LuIrSi in Pnma, structure optimized with r2SCAN, axes chosen so that c > a > b by hybrid DFT (HSE06) => ballistic conductance per area (across the (111) plane) 0.170 ×10¹⁵ S/m²
B2 YMg in Pm-3m, r2SCAN structure by DFT-PBEsol => ballistic conductance per area (across the (001) plane) 0.634 ×10¹⁵ S/m², ballistic conductance per area (across the (110) plane) 0.640 ×10¹⁵ S/m², ballistic conductance per area (across the (111) plane) 0.605 ×10¹⁵ S/m²
hexagonal BaZrSe3 in P63/mmc, r2SCAN structure by r2SCAN+SOC (remark: without dispersion, so weakly bound layers or chains may lie too far apart; its Fermi surface is small, so slight doping could change this greatly; it has a gap, or nearly one, in some functional, so may be no metal) => ballistic conductance per area (across the (0001) plane) 0.00239 ×10¹⁵ S/m², ballistic conductance per area (across the (10-10) plane) 0.00448 ×10¹⁵ S/m², ballistic conductance per area (across the (11-20) plane) 0.00452 ×10¹⁵ S/m², ballistic conductance per area (across the (10-11) plane) 0.00362 ×10¹⁵ S/m²
LuNiAl4 in Cmcm, r2SCAN structure, axes a < c < b by r2SCAN+SOC => ballistic conductance per area (across the (001) plane) 0.492 ×10¹⁵ S/m², ballistic conductance per area (across the (100) plane) 0.550 ×10¹⁵ S/m², ballistic conductance per area (across the (010) plane) 0.284 ×10¹⁵ S/m², ballistic conductance per area (across the (110) plane) 0.537 ×10¹⁵ S/m², ballistic conductance per area (across the (101) plane) 0.545 ×10¹⁵ S/m², ballistic conductance per area (across the (011) plane) 0.461 ×10¹⁵ S/m²
NbVP in Pnma, structure optimized with r2SCAN, axes chosen so that c > a > b by DFT-PBEsol => ballistic conductance per area (across the (001) plane) 0.579 ×10¹⁵ S/m², ballistic conductance per area (across the (100) plane) 0.747 ×10¹⁵ S/m², ballistic conductance per area (across the (010) plane) 0.606 ×10¹⁵ S/m², ballistic conductance per area (across the (110) plane) 0.648 ×10¹⁵ S/m², ballistic conductance per area (across the (101) plane) 0.686 ×10¹⁵ S/m², ballistic conductance per area (across the (011) plane) 0.602 ×10¹⁵ S/m²
LuPtSi in Pnma, structure optimized with r2SCAN, axes chosen so that c > a > b by DFT-PBEsol => ballistic conductance per area (across the (001) plane) 0.355 ×10¹⁵ S/m², ballistic conductance per area (across the (100) plane) 0.392 ×10¹⁵ S/m², ballistic conductance per area (across the (010) plane) 0.602 ×10¹⁵ S/m², ballistic conductance per area (across the (110) plane) 0.544 ×10¹⁵ S/m², ballistic conductance per area (across the (101) plane) 0.374 ×10¹⁵ S/m², ballistic conductance per area (across the (011) plane) 0.560 ×10¹⁵ S/m²
Y2Ni2In in P4/mbm, relaxed using the r2SCAN functional by LAK => ballistic conductance per area (across the (001) plane) 0.508 ×10¹⁵ S/m², ballistic conductance per area (across the (100) plane) 0.396 ×10¹⁵ S/m², ballistic conductance per area (across the (110) plane) 0.439 ×10¹⁵ S/m², ballistic conductance per area (across the (101) plane) 0.519 ×10¹⁵ S/m², ballistic conductance per area (across the (111) plane) 0.530 ×10¹⁵ S/m²
Sr2Rh in Fm-3m, relaxed using the r2SCAN functional by hybrid DFT (HSE06) (remark: the lattice has imaginary phonons at 295 K in one or more functionals) => ballistic conductance per area (across the (001) plane) 0.409 ×10¹⁵ S/m², ballistic conductance per area (across the (110) plane) 0.443 ×10¹⁵ S/m², ballistic conductance per area (across the (111) plane) 0.467 ×10¹⁵ S/m²